Calculated properties

[r2SCAN-D4/SMD//B3LYP-D4 with 12 explicit outer waters] substitution of C7H5O2⁻ for H2O in aqueous [Ga(H2O)6]³⁺ to form [Ga(C7H5O2)(H2O)5]²⁺, ligand, in any protonation state: benzoate (remark: the same calculation in ωB97M-V/SMD missed its lab check; the method's mean absolute error on like measurements is 1.9 log units): log10 of the binding constant at 25 °C = 7.0
[DFT (PBEsol)] copper at a Σ7 (321)[-111] symmetrical tilt grain boundary in body-centered cubic molybdenum, solute coverage of 1.08 nm⁻² (remark: the same calculation in r2SCAN missed its lab check): segregation energy from its most stable site in bulk Mo (negative if bound) (most stable site) = -0.96 eV
[HSE06 hybrid DFT] δ-Ga, DFT-r2SCAN optimised crystal structure: product ρλ of resistivity and mean free path (constant mean free path, along a) = 11.5 ×10⁻¹⁶ Ω m², product ρλ of resistivity and mean free path (constant mean free path, along c) = 10.2 ×10⁻¹⁶ Ω m², product ρλ of resistivity and mean free path (constant mean free path, from the conductivity's mean over directions) = 11.0 ×10⁻¹⁶ Ω m²
[DFT-LDA] polar orthorhombic (Pca21) HfO2 with Ti on 12.5% of the cation sites, (001) film at 0% biaxial strain, one quasi-random Hf28Ti4O64 cell, single domain, axis 1 the long one and 3 along the polarization as counted from fluorite (remark: not checked against measurements): piezoelectric constant d33,f of a clamped film (along its normal) = -4.07 pm/V
[B2GP-PLYP-D3(BJ)//ωB97X-D3(BJ)] gaseous TaCl4(acac), name: (acetylacetonato)tetrachlorotantalum (remark: not checked against measurements): vertical ionization energy = 9.61 eV, adiabatic ionization energy = 8.98 eV, vertical electron affinity = 1.84 eV, adiabatic electron affinity = 2.29 eV, anion vertical detachment energy = 2.60 eV
[r2SCAN+rVV10] isolated Ir adatom on Ni(111) (remark: this method missed its lab check on metal adatoms): adsorption energy from the free atom (negative if bound) = -5.216 eV
[transition-state theory on HSE06-D3(BJ)//r2SCAN+rVV10] amorphous SiO2 film surface with an areal OH density of 4.1/nm², bis(ethylcyclopentadienyl)ruthenium adsorbed on a full inhibitor layer of trimethoxy(phenyl)silane (bound by SiPh(OMe)3 + H* → SiC8H11O2* + CH4O; 2.1 per nm²), less one molecule per cell,, 1.45 nm² of surface per supercell (remark: not checked against measurements; one patch of a glass that a learned potential made; the reference layer relaxed to a lower form; the slab has a lower form; with estimated vibrations): Arrhenius activation energy of molecular desorption (250 °C) = 0.94 eV, log10 of the rate constant of molecular desorption in s⁻¹ (150 °C) = 7.0, log10 of the rate constant of molecular desorption in s⁻¹ (250 °C) = 9.2, log10 of the rate constant of molecular desorption in s⁻¹ (350 °C) = 10.6
[transition-state theory on optB88-vdW//r2SCAN+rVV10] amorphous InGaZnO4 film surface with an areal OH density of 6.9/nm², MoO2Cl2 adsorbed on a full inhibitor layer of aniline (bound by aniline + OH* → C6H6N* + H2O; 4.3 per nm²), less one molecule per cell,, 1.16 nm² of surface per supercell (remark: not checked against measurements; one patch of a glass that a learned potential made; the slab has a lower form; with estimated vibrations): Arrhenius activation energy of molecular desorption (400 °C) = 0.96 eV, log10 of the rate constant of molecular desorption in s⁻¹ (250 °C) = 7.7, log10 of the rate constant of molecular desorption in s⁻¹ (400 °C) = 9.8, log10 of the rate constant of molecular desorption in s⁻¹ (550 °C) = 11.1
[rev-vdW-DF2] the reaction NH2NH* → NHNH* + H* on Ru(0001) precovered with 11.8 O per nm², 1.02 nm² cell (remark: not checked against measurements): reaction energy (each species adsorbed separately) = 0.99 eV
[r2SCAN meta-GGA] amorphous gallium-zinc oxide (1:1 Ga:Zn), O atom (bonded to 2 Ga and 1 Zn; 3.91 Å from the defect) at interstitial H (charge -1; as H on metal; nearest metals Ga at 1.6 Å, Ga at 2.2 Å, Ga at 3.0 Å, Zn at 3.1 Å and Zn at 3.3 Å) (remark: such values missed their lab check; a learned potential made the glass; usually not the lowest form at this charge): quadrupole coupling C_Q of ¹⁷O = 4.77 MHz, field-gradient asymmetry η = 0.17
[r2SCAN+rVV10 on rescaled rev-vdW-DF2 geometries] substitutional Zn at a site 3.7 Å below the Rh(100) surface (remark: the same calculation in rev-vdW-DF2 missed its lab check on pure metals): substitution energy (Zn taken from solid Zn, Rh returned to solid Rh) = -0.43 eV
[r2SCAN+rVV10] unsupported 2-cation-layer (111) slab cleaved from ferroelectric o-HfO2 (Pca21), polarized along c, with OH⁻ and H⁺ bound to the positive and negative surfaces respectively, each at a coverage of 1 per 45 Å² (remark: not checked against measurements): mean bond length in cation layer 1 (counted from the polarization's positive face) = 2.112 Å, mean bond length in cation layer 2 (counted from the polarization's positive face) = 2.107 Å
[r2SCAN meta-GGA] ZrB2 (P6/mmm), Ni replacing B (Ni_B), Δμi ≤ 0 and vacancy E_f ≥ 0 as the only bounds on the rich limits, no limits from other compounds (remark: not checked against measurements; may not be converged with the cell's size): solution energy (Zr-rich, Ni from bulk Ni) = 0.33 eV, solution energy (B-rich, Ni from bulk Ni) = 1.93 eV
[rev-vdW-DF2] cleavage of SiH2N(CH3)2* into N(CH3)2* and SiH2* on IrSi(011) terminated by Si (axis convention b < a < c) (remark: not checked against measurements): reaction energy (each species adsorbed separately) = 0.43 eV
[r2SCAN ΔSCF] amorphous gallium-zinc oxide (1:5 Ga:Zn), O atom (of a hydroxyl; neighbours Zn at 1.94 Å (which has 4 O), Zn at 2.08 Å (4 O), Zn at 2.12 Å (4 O); H at 0.967 Å; 0.97 Å from the defect) at interstitial H (charge +1; as a hydroxyl; nearest metals Zn at 2.4 Å, Zn at 2.6 Å, Zn at 2.6 Å, Zn at 2.6 Å and Zn at 2.7 Å) (remark: a learned potential made the glass; without the cell's charged background, about 0.2 eV higher per unit of positive charge): core-level O 1s binding-energy shift (relative to its element's mean in the defect-free film) = 1.86 eV
[r2SCAN meta-GGA] antipolar orthorhombic (Pbca) ZrO2 with Ba on 3.12% of the cation sites and compensating vacancies on 1.56% of the O sites, clamped to the polar phase's (111) plane at +2% biaxial strain, in its own lowest orientation, one quasi-random Zr31BaO63 cell (remark: not checked against measurements): shortest edge of the pseudocubic cell = 5.113 Å, middle edge of the pseudocubic cell = 5.168 Å, longest edge of the pseudocubic cell = 5.341 Å